formula, symmetry, system, theory, remark, surface energy per unit area [J m⁻²]
Ag2HgSnTe2Se2, "P1, no. 1", (100)-oriented surface, r2SCAN+rVV10, -, 0.4
PbMg4Ti5O16 (lead magnesium titanium oxide), "Cm, no. 8", (001)-oriented surface, DFT-r2SCAN, may be polar, 1.0
Eu2VO4 (europium vanadium oxide), "I4/mmm, no. 139", (100)-oriented surface, DFT-r2SCAN, -, 1.2
C6Te2F12, P21/c, (011) surface, DFT-r2SCAN, -, 0.0
AgRu(SO4)2, C2/m, (10-1) surface, DFT-r2SCAN, -, 0.5
BaGdO3 (barium gadolinium oxide), "R-3c, no. 167", (11-20)-oriented surface, DFT-r2SCAN, -, 0.6
intermetallic Hf3TaRu4, "P4/mmm, no. 123", (118)-oriented surface, DFT-r2SCAN, -, 2.6
La3Pd4Zn4, Immm, (011) surface, DFT-r2SCAN, -, 1.0
PrMnGe (praseodymium manganese germanide), "P4/nmm, no. 129", (103)-oriented surface, DFT-r2SCAN, -, 1.3
wolframite-type nickel(II) molybdate, "P2/c, no. 13", (010)-oriented surface, DFT-r2SCAN, -, 0.7
intermetallic BaIn2, "Imma, no. 74", (121)-oriented surface, DFT-r2SCAN, -, 0.6
calcium tellurite, "P2_1, no. 4", (001)-oriented surface, DFT-r2SCAN, -, 0.4